Computed values

Within r²SCAN, MnPd2O3 (Ama2) is found to have a volume of 12.5 Å³ per atom.

Within r²SCAN, CsBe2GeAs3 (Ama2) is found to have a volume of 21.7 Å³ per atom.